| Formula | Symmetry | System | Functional | Remark | Integrated spin magnetization in the atom's Voronoi volume [electrons] |
|---|---|---|---|---|---|
| diamond cubic Si | Fd-3m, no. 227 | substitutional Au atom paired with interstitial F, charge 0, spin 1, about Cs symmetry, nucleus: Si with 4 Si at 2.36 Å, 3.72 Å from the atom with the most spin, mean of 2 alike | DD-PBE0 on HSE06 geometries | the ground state is unsure | 0.022 |